## monoclinic HfO₂ (P2₁/c), substitutional nitrogen on the oxygen site paired with substitutional indium on the hafnium site, charge +1, spin 1/2, on the O site with 3 Hf at a mean 2.08 Å, about C1 symmetry, nucleus: O with 3 Hf at 2.07 to 2.16 Å, 2.59 Å from the atom with the most spin
DD-PBE0 on HSE06 geometries results
isotropic ¹⁷O HFCC: -6.38 MHz
A_dip(¹⁷O) (A∥ = A_iso + 2A_dip): -5.63 MHz
¹⁷O nuclear quadrupole coupling e²Qq/h: 0.78 MHz
integrated spin magnetization in the atom's Voronoi volume: 0.034 electrons

## gallium zinc oxide (amorphous, 2 Ga per 1 Zn), Zn atom (bonded to 4 O; 3.39 Å from the defect) at an O vacancy holding two H (charge +2; as one H on metal and a hydroxyl; the missing O was bonded to 2 Ga and 1 Zn; nearest metals Zn at 1.7 Å, Ga at 1.8 Å, Ga at 3.1 Å, Ga at 3.3 Å and Ga at 3.3 Å)
r2SCAN results
remark: not checked against measurements; a learned potential made the glass; includes a lasting rearrangement of the glass; without the cell's charged background, about 0.2 eV higher per unit of positive charge; with the core hole its sign may differ
Zn 1s BE shift (initial state only) vs. mean Zn BE of the defect-free film: 0.43 eV
Zn 1s binding energy shift in the initial-state approximation, relative to the same atom without the defect: 0.12 eV

## the reaction SiH2Cl2* → SiHCl2* + H* on Si-terminated Mo3Si(110) precovered with 8.9 Cl per nm², 1.35 nm² cell
rev-vdW-DF2 results
remark: the barrier may be too low, as DFT didn't follow the whole path
d_TS(Si-H), breaking bond: 1.70 Å
magnitude of the TS imaginary frequency with the slab atoms held fixed: 95 cm^-1
Bader charge on the adsorbate in the transition state (net): -0.09 e
E_ZPE(TS) − E_ZPE(IS): -0.02 eV

## gaseous SCl, name: sulfur monochloride
binary-encounter-Bethe (BEB) theory on G0W0 levels//ωB97X-D3(BJ) results
remark: not checked against measurements
Maxwellian EII rate coefficient at kT_e = 2 eV: 2.2e-16 m³/s
Maxwellian EII rate coefficient at kT_e = 3 eV: 1.7e-15 m³/s
Maxwellian EII rate coefficient at kT_e = 5 eV: 1.1e-14 m³/s
Maxwellian EII rate coefficient at kT_e = 10 eV: 5.4e-14 m³/s

## ordered Hf₀.₅Zr₀.₅O₂ (Pc), vacant oxygen site paired with substitutional yttrium on the zirconium site, polar orthorhombic phase, Hf and Zr in alternate (001) planes, charge 0, spin 1/2, on the O site with 1 Hf and 2 Zr at a mean 2.11 Å, about C1 symmetry, nucleus: Hf with 7 O at 2.04 to 2.27 Å, 3.52 Å from the atom with the most spin
DD-PBE0 on HSE06 geometries results
remark: the isotropic part lacks core polarization
Hf-177 isotropic HFCC: 19.2 MHz
¹⁷⁷Hf anisotropic hyperfine parameter b (A∥ = a + 2b): 0.61 MHz

## amorphous In-Ga oxide (In:Ga = 1:5), In atom (neighbours O at 2.10, 2.15, 2.18, 2.18, 2.21 and 2.42 Å; nearest metal Ga at 2.98 Å; 3.75 Å from the defect) at an O vacancy holding one H (charge 0; as H on metal; the missing O was bonded to 3 Ga; nearest metals Ga at 2.1 Å, Ga at 2.3 Å, Ga at 2.5 Å, Ga at 3.2 Å and In at 3.4 Å)
LAK on r2SCAN geometries results
remark: not checked against measurements; a learned potential made the glass; the isotropic part lacks core polarization; this form is never the stable one in HSE06
isotropic part of the ¹¹⁵In hyperfine tensor: 57.3 MHz
weakest principal hyperfine coupling to the indium-115 nucleus: 56.5 MHz
principal value of A(¹¹⁵In) with the second-largest magnitude: 56.9 MHz
principal value of A(¹¹⁵In) with the largest magnitude: 58.4 MHz

## the transition state for diffusion of C into the Si-terminated ZrSi2(021) surface, axes c < a < b, 1.6 C atoms/nm², between its most stable site up to 2.58 Å deep and that 2.58 to 5.16 Å deep
rev-vdW-DF2 results
maximum host-atom displacement: 0.28 Å
host strain energy E_strain: 0.50 eV

## bare CoSi2(111), ending in a Si-Co-Si trilayer, ordered monolayer of the carboxylic acid C13H26O2 (R-COOH → RCOO* + ½ H2, R = dodecyl), 3.28 molecules per nm², 2 per cell
r2SCAN+rVV10 on rev-vdW-DF2 geometries results
remark: not checked against measurements
reaction energy per molecule relative to the uncoated surface and gas-phase molecules (negative = favorable): -2.10 eV
bare-substrate work function: 5.34 eV